According to TPSSh, LuScO2S (space group P4mm) has a computed electronic band gap of 4.00 eV. At the r²SCAN level, Ca4Cl5P (space group C2/m, No. 12) (+2% uniaxial strain along [100]) (remark: without LO-TO splitting) shows a highest-frequency Γ mode without LO–TO splitting of 297 1/cm.